We ran HSE06 ΔSCF on r2SCAN geometries on a complex of a chlorine-on-oxygen substitution and an yttrium-on-zirconium substitution (Cl_O–Y_Zr) in monoclinic O₂Zr [P2₁/c, monoclinic] (charge 0, on the O site with 3 Zr at 2.05 to 2.16 Å, atom: Cl with 4 Zr at 2.44 to 3.28 Å, 9 O at 2.62 to 3.02 Å and 1 Y at 2.69 Å, part of the defect) (remark: such values missed their lab check, which had only other elements) and found that its core-level Cl 2p binding-energy shift (relative to Cl on O's site at charge +1) is -0.27 eV.